Simulation summary

r²SCAN run on MgPd6Te2 (space group P-62m) finished: number of electrons in occupied 4d states per Pd atom = 9.4, Pd 4d-band center vs. EF (occupied states) = -2.89 eV, number of electrons in occupied 5s states per Te atom = 1.7, Te 5s-band center vs. EF (occupied states) = -12.49 eV, number of electrons in occupied 5p states per Te atom = 4.0, Te 5p-band center vs. EF (occupied states) = -4.90 eV
HSE run on Ag2Br8MnSr (space group P2/m) finished: calculated band gap Eg = 0.00 eV
r²SCAN run on AsMnPd (space group Pm) finished: formation enthalpy = -0.36 eV/atom
r2SCAN+rVV10 run on STeZr (space group Pm) finished: density of states at the Fermi level with spin-orbit coupling = 0.51 per eV per atom
r²SCAN run on BeInO4P (space group Pna2_1) finished: splitting of the top two valence bands = 0.05 eV
r²SCAN run on In2Pt5S6 (space group P2_1/c) finished: B/G = 3.13, longitudinal wave velocity = 3.39 km s⁻¹, shear sound velocity = 1.61 km s⁻¹, average speed of sound = 1.81 km s⁻¹, Debye temperature TD = 196 K, theoretical minimum κL = 0.49 W/(m·K)
r2SCAN+rVV10 run on Ag2AlGeSe4 (space group I-4) finished: worst-axis resistivity scaling figure of merit ρ0 × λ = 108 ×10⁻¹⁶ Ω m², charge-current spin polarization Pj = -21 %
r2SCAN + spin-orbit coupling run on Ag3HfKS4 (space group P-43m) finished: SOC-induced split-off energy of the valence band = 0.072 eV, hole-band spin splitting = 0.00 meV, conduction-band spin splitting = 0.00 meV
r2SCAN+rVV10 run on BaBiCu (space group P-6m2) finished: unsigned quadrupole coupling constant (QCC) of Cu = 44.0 MHz, highest nuclear quadrupole resonance frequency of copper = 22.0 MHz, zz component of the Bi electric-field-gradient tensor in its principal axis system = -21.4 ×10²¹ V/m², asymmetry parameter η of the Bi EFG tensor = 0.00, unsigned quadrupole coupling constant (QCC) of Bi = 219 MHz, highest nuclear quadrupole resonance frequency of bismuth = 36.4 MHz
r²SCAN run on wadeite-type O9Rb2Si3Sn finished: mn* parallel to the (001) plane = 0.50 m_0, conduction-band effective mass along c = 0.42 m_0
r²SCAN run on Ni3Zn4 (space group P6_3/m) finished: reflectivity at 450 nm = 44 %, reflectivity at 550 nm = 54 %, reflectivity at 633 nm = 62 %, reflectivity at 650 nm = 63 %
r2SCAN+U+rVV10 run on Cl6CsNiRu (space group P312) finished: mn* parallel to the (001) plane = 25 m_0, conduction-band effective mass along c = 33 m_0
r²SCAN run on T1-pentamolybdenum trisilicide finished: reflectivity at 450 nm = 57 %, reflectivity at 550 nm = 52 %, reflectivity at 633 nm = 55 %, reflectivity at 650 nm = 55 %
r²SCAN run on ScTiZn2 (space group P4/mmm) finished: σ_abs/V for a small spherical nanoparticle in water at λ = 400–700 nm = 16 μm²/μm³, σ_abs/V for a small spherical nanoparticle in water at λ = 700–1350 nm = 5.4 μm²/μm³
r2SCAN+rVV10 run on Br8CsH2U (space group P-1) finished: minimum H–Br interatomic distance = 1.44 Å, minimum U–Br interatomic distance = 2.67 Å, minimum Cs–Br interatomic distance = 3.80 Å
r2SCAN+U+rVV10 run on K3Na8Fe(NO3)2(SO4)6·6H2O (space group R-3) finished: Fe magnetic moment = 4.05 μB